Computed values

At the HSE06 level, CaMoN2 [P63/mmc] shows a calculated smallest direct gap of 1.734 eV and a hole mass (harmonic mean over directions) of 0.255 m_e.

According to HSE06, GaAu$_{3}$Ca$_{2}$ [Cm] has a density of states within about 0.2 eV of the Fermi level of 0.432 states/eV per atom.